Computed values

According to LDA, orthorhombic ordered HgSe0.5Te0.5 (Pmm2) has a calculated band gap of 0.00 eV.
At the PBEsol level, tetragonal HfAlSe (P4/nmm) shows a lowest optical phonon at the zone centre (negative if imaginary) of 82.02 cm⁻¹.
At the PET-MAD-S 1.6 (machine-learned potential) level, Ca3W2N6 (I4/mmm) (-3.6% biaxial strain in the (001) plane, other dimensions held) shows an energy relative to the unstrained cell of 48.72 meV/atom and a mean in-plane stress, positive in tension of -17.22 GPa.
At the r²SCAN+D3(BJ) level, triclinic ordered Si0.25Ge0.75S1.5Se0.5 (P1) shows a mean electron effective mass of 0.74 m_e.
At the r²SCAN+D3(BJ)-ATM level, tetragonal Cs2GeF2Cl4 (I4/mmm) shows a mean electronic relative permittivity of 2.499, a long-wavelength refractive index (mean over directions) of 1.581 and a birefringence (extraordinary less ordinary index) of -0.059.
At the HLE17 level, NaBeAs (P-6m2) shows a hole mass (harmonic mean over directions) of 0.645 m_e.
At the PBEsol level, MgGa2 (Fd-3m) shows a density of states within about 0.2 eV of the Fermi level of 0.384 states/eV per atom.
At the HSE06 level, Pd9AlIn2 (Immm) (+0.8% biaxial strain in the (001) plane) shows a density of states within about 0.4 eV of the Fermi level of 0.282 states/eV per atom, an energy relative to the unstrained cell of 1.108 meV/atom and a mean in-plane stress, positive in tension of 1.307 GPa.
According to rVV10, monoclinic ordered Hf0.5Ti0.5S3 (Pm) (remark: without LO-TO splitting) has a highest zone-center phonon frequency of 534 cm-1.
According to DD-RSH-CAM, AgScGeO4 (I-4) (on the lattice of AgAlGeO4) has a calculated band gap of 5.23 eV.
According to r²SCAN, tetragonal ordered Cs0.5Rb0.5CaAs0.5Sb0.5 (P4mm) has a static dielectric constant of 11.0.
According to PET-OMAD-S (machine-learned potential), tetragonal Hg3Zn4S7 (I-4m2) has a lowest optical phonon at the zone centre (negative if imaginary) of 25.88 cm⁻¹, a mean lattice thermal conductivity at 300 K of 3.248 W/(m K), a lattice thermal conductivity across the c axis at 300 K of 4.062 W/(m K) and a mean lattice thermal conductivity at 300 K with a single isotope of each element of 3.318 W/(m K).
At the B3LYP level, chromatite (CaCrO4) (at 5 gigapascals) shows a calculated smallest direct gap of 3.888 eV.
At the PBEsol level, tetragonal ordered Al0.5Ga0.5Te (P4/mmm) shows a volume of 24.2 Å³/atom.
According to PBEsol, cubic MgTaRuIr (F-43m) has a bulk modulus of 234 GPa.
According to HSE06, hexagonal Mg5In (P-62m) (remark: doubtful: it includes the strain energy of another functional's geometry) has a formation energy of -0.05 eV/atom.
At the HSEsol level, tetragonal ordered Ta2W0.5Mo0.5 (P4/mmm) shows a volume of 16.8 Å³/atom.
According to PBEsol, orthorhombic FeB2 (Pmmn) has a formation energy of -0.34 eV/atom.
According to r²SCAN, rhombohedral HfSeH2 (R3m) ((0001) biaxial strain, ε = -2.25%) has a lowest optical phonon at the zone centre (negative if imaginary) of 176.3 cm⁻¹.
At the MACE-MPA-0 (machine-learned potential) level, tetragonal ScAl2Si (I-4m2) (remark: without LO-TO splitting) shows a highest zone-center phonon frequency of 332 cm-1.
According to HSE06, cubic PtAg3 (Pm-3m) (+2% axial strain along [001] at fixed cross-section) has a calculated band gap of 0.00 eV.
At the r²SCAN level, cubic TiNbVW (F-43m) (at 1.5 gigapascals) (remark: without LO-TO splitting) shows a highest zone-center phonon frequency of 240 cm-1.
At the r²SCAN level, orthorhombic Sc2NiBi (Amm2) shows a density of 7.040 g/cm³, a mean distance to the nearest neighbour of 2.654 Å, a lattice constant a of 3.999 Å, a lattice constant b of 3.942 Å, a lattice constant c of 10.70 Å and a mean distance from the Bi site to its 9 nearest neighbours of 2.939 Å.
At the HSE03 level, monoclinic HfMoSn2S8 (C2/m) (at 2 gigapascals) shows a volume of 22.2 Å³/atom.
According to PBEsol, orthorhombic InB4N5 (Imm2) (at 4.5 gigapascals) has a volume of 7.2 Å³/atom.
At the LDA level, tetragonal AgCuAl2Te4 (I-42m) shows an elastic constant C33 of 77.73 GPa, an elastic constant C44 of 29.63 GPa, a Poisson's ratio (Hill average) of 0.329, a longitudinal speed of sound in a polycrystal of 3.996 km/s, a transverse speed of sound in a polycrystal of 2.018 km/s and an elastic Debye temperature of 222.2 K.
At the HISS level, Zn2Cu (P4/nmm) (-2.4% biaxial strain in the (001) plane) (remark: without LO-TO splitting) shows a highest zone-center phonon frequency of 215 cm-1.
At the r²SCAN level, rhombohedral PtNiGe2Si2 (R-3m) ([0001] axis strained uniaxially by -1.2%) shows a lattice constant a of 4.076 Å, a lattice constant c of 19.56 Å, a density of 8.060 g/cm³, a mean distance to the nearest neighbour of 2.435 Å, a shortest distance from Si to its first shell of neighbours of 2.393 Å and a longest distance from Si to its first shell of neighbours of 2.507 Å.
According to r²SCAN, tetragonal CoCuSn4 (P4/mmm) has a density of states within about 0.2 eV of the Fermi level of 0.416 states/eV per atom, a Drude plasma energy (mean over directions) of 4.789 eV, a Drude plasma energy (in the basal plane) of 4.614 eV, a Drude plasma energy (along c) of 5.122 eV, a resistivity times mean free path, ρλ (mean over directions) of 15.88 10⁻¹⁶ Ω m² and a resistivity times mean free path, ρλ (in the basal plane) of 17.45 10⁻¹⁶ Ω m².
At the HSE06 level, rhombohedral Sb (R-3m) (+1% biaxial strain parallel to (11-20), zero out-of-plane strain) (remark: doubtful: the k-mesh, or the interpolation on it, may be too coarse) shows a density of states within about 0.2 eV of the Fermi level of 0.045 states/eV per atom.
According to r²SCAN, tetragonal AlGaS5 (I-4) has a mean electron effective mass of 0.68 m_e.
At the r²SCAN level, orthorhombic Cs2PtI2Br2 (Pmm2) shows a mean electron effective mass of 0.80 m_e.